Calculated properties

transition-state theory on optB88-vdW//r2SCAN+rVV10 run on clean TiN(100), trihydrido(trimethylamine)aluminium adsorbed, 1.16 nm² supercell, gas pressure 10 Pa (remark: not checked against measurements; its electronic state is in doubt) finished: log10 of the equilibrium fractional coverage by the intact molecule, ignoring reactions (250 °C) = 0.0